Simulation summary

* Ru2Si3 (ruthenium sesquisilicide) in I4/mmm: PBEsol+SOC N(E) within ~0.2 eV of EF 0.772 states/eV per atom, largest on-site spin moment 0.316 Bohr magnetons, largest absolute orbital contribution to an atom's magnetic moment 0.006 Bohr magnetons